Simulation summary

PBE0-D3(BJ)//ωB97X-D3(BJ) predicts that the gas-phase dissociative electron attachment e⁻ + AlH(SiMe3) → AlH⁻ + SiMe3 (remark: not checked against measurements) has a thermochemical threshold Eth(0 K) of 1.31 eV.
r2SCAN+rVV10//rev-vdW-DF2 gives CH3CH* → CH2CH* + H* on Ru/Si-terminated RuSi(110) with the CsCl structure (remark: not checked against measurements) a ΔrE for separately adsorbed species of -0.20 eV.
LDA on r2SCAN geometries gives the I2-type BSF on (0001) in InN (indium nitride) (space group P6_3mc) (2% in-plane biaxial tension (strain)) (remark: not checked against measurements) a planar fault energy of 92.7 mJ/m².
optB88-vdW//r2SCAN+rVV10 gives the reaction O-H* + MoO2Cl2 → O-MoO2Cl* + HCl at a full inhibitor layer of butyltrihydroxysilane (bound by Si(nBu)(OH)3 + OH* → SiC4H11O3* + H2O; 3.6 per nm²) on amorphous Al2O3 with 7.2 OH per 100 Å² of surface (1.11 nm² of surface per supercell) (remark: not checked against measurements; from a constrained structure, not a true saddle; one patch of a glass that a learned potential made; the slab has a lower form) a TS energy relative to separated reactants of 0.38 eV and an activation barrier relative to the adsorbed state of 1.09 eV.
HSE predicts that an O vacancy holding one H in amorphous Ga-Zn oxide (Ga:Zn = 1:5) (mean over sites, Fermi level at the conduction band minimum, against ½O2 and ½H2) (remark: a learned potential made the glass; not checked against measurements) has an energy of formation for charge state +1 of 3.19 eV.
a mean-field microkinetic model on optB88-vdW//rev-vdW-DF2 (worse than guessing on published processes) gives thermally driven atomic layer deposition of RhSi on RhSi(011) (MnP prototype, b < a < c, Si termination) with the Rh(CH2CHCH2)(CO)2 half-cycle followed by the Si3H8 half-cycle (doses: 10 Pa for 2 s then 100 Pa for 10 s, with 5 s purges) (remark: this model missed its lab check; growth from the precursor alone may be false; the model has no sink for the precursor's carbon, so any that stays limits growth; self-limited growth) a net Rh atom uptake per ALD cycle at 200 °C of 3.1 atoms/nm², a net Si atom uptake per ALD cycle at 200 °C of 4.1 atoms/nm², a net Rh atom uptake per ALD cycle at 300 °C of 13 atoms/nm² and a net Si atom uptake per ALD cycle at 300 °C of 17 atoms/nm².
rev-vdW-DF2//r2SCAN+rVV10 predicts that the reaction SiMe2(nBu)(NMe2) → SiMe2(nBu)* + NMe2* (SiMe2(nBu)(NMe2) = butyl(dimethylamino)dimethylsilane) on clean W(110) surface (1.13 nm² of surface per supercell) (remark: not checked against measurements) has a ΔE_rxn (separated reactants → adsorbed products) of -1.73 eV.
B2GP-PLYP-D3(BJ)//ωB97X-D3(BJ) predicts that the dissociative attachment process e + Ta(O)H → H + TaO⁻ in the gas phase (remark: not checked against measurements; a ground state's spin is unsure; spin-contaminated) has a thermochemical threshold Eth(0 K) of 1.73 eV.
PBE0-D3(BJ)//ωB97X-D3(BJ) gives gas-phase HfCl3⁺ production via e⁻ + Hf(GeH3)Cl3 → HfCl3⁺ + GeH3 + 2e⁻ (remark: not checked against measurements) a thermochemical threshold Eth(0 K) of 10.37 eV.
r2SCAN+rVV10 gives H adsorbed on clean Al(110), coverage 26.7 nm⁻² (periodic surface cell, 0.90 nm² in area) (remark: a rebuilt layer, which a real surface needn't reach) a mean QTAIM (Bader) atomic charge of added H bonded to 2 Al of -0.80 e and an average H-Al distance for added H with 2 bonded Al neighbors of 1.775 angstrom.
HSE predicts that a Ru_{Hf} center in monoclinic HfO2 (space group P2_1/c) (N↑ − N↓ equivalent to 0 μB at q = -2 and 1 μB at q = -3) (remark: a lower electronic state was found; one charge is never the lowest (negative U); the carrier changes its orbital on the way; one vibration describes it poorly; the host also self-traps holes; from an extrapolated curve; such barriers missed their lab check, and real ones can be far lower) has a non-radiative hole-capture barrier by Marcus theory, starting from charge state -3 of 0.90 eV.
PBEsol + SOC + Landauer transport gives Ti solute at the fcc Ir Σ3 (111)[1-10] STGB (coherent twin) (taking the place of iridium atoms, 3.12 solute atoms per square nanometre) (remark: the same calculation in r2SCAN missed its lab check on pure metals' clean boundaries; may not be converged) a ΔRA relative to the clean boundary of 0.231 fΩ m², a specific resistance (resistance × area) of 0.369 fΩ m², a mean electron reflectance of 40.0 % and a ballistic Landauer conductance per unit area of 1.087 ×10¹⁵ S/m².